DFT results

With r²SCAN+rVV10, we obtain for the reaction BCl3(g) + H* → BCl2* + HCl(g) (exchange with a surface group; the two bonds swap partners) at a surface Si atom that is rebonded to a step on H-terminated Si(001)-(2×1) with rebonded SB steps (4.73 nm² simulation cell) (remark: not checked against measurements) an adsorption energy before reaction (negative if bound) of -0.29 eV, a reaction energy (from the separated reactants to the separated products) of 0.69 eV, a reaction energy (from the separated reactants to the adsorbed products, before desorption) of 0.43 eV and a desorption energy of the gaseous product of 0.26 eV.
With HSE06-D3(BJ)//r²SCAN+rVV10 with a ωB97M-V cluster correction, we obtain for the etch step (*O)2SiF2 + CHF3(g) → (*O)SiF3 + *OCHF2 (CHF3 breaking the Si-O back bond) on SiO2(0001) (α-quartz, 9.7 geminal SiOH/nm²) (lateral cell size: 1.44 nm²) (remark: not checked against measurements) an adsorption energy before reaction (negative if bound) of -0.29 eV and a reaction energy (from the separated reactants to the product) of 1.59 eV.
Calculations on the reaction BH3(g) → BH2* + H* (dissociative adsorption) at the two atoms of one dimer (bare Ge and bare Ge) on clean Si(001)-2×1, with its top two layers of Ge (2.36 nm² cell) with rev-vdW-DF2//r²SCAN+rVV10 (remark: not checked against measurements) yield an adsorption energy before reaction (negative if bound) of -1.17 eV and a reaction energy (from the separated reactants to the product) of -1.18 eV.